DFT results

the aqueous cleavage of the Al-O bond of [Al(OH)3-OSi(OH)3]⁻ (a cluster model of a silicate of Al) by F⁻ (3 further explicit waters, etchant at 1 mol/L, a path on which the metal first binds the new group) was studied in ωB97M-V/SMD//B3LYP-D4 (remark: this method missed its lab check; continuum solvation is poor at so high a charge; the metal has fewer neighbors than in many solids, so may react far more easily than its film; the metal may hold too few waters; ωB97M-V's barriers on metals are below measured ones; forms with a further bridge, which can be much lower, were left out), where its gas-phase electronic component of the free-energy barrier at 25 °C equals 176.9 kJ/mol, its continuum solvation correction ΔΔG_solv to the free-energy barrier at 25 °C equals -206.6 kJ/mol, its zero-point energy contribution to the Gibbs free energy of activation at 25 °C equals 15.5 kJ/mol, its finite-temperature enthalpy correction to the Gibbs free energy barrier (without ZPVE) at 25 °C equals -6.5 kJ/mol and its entropic contribution (−TΔS‡) to the Gibbs free energy of activation at 25 °C equals 71.8 kJ/mol.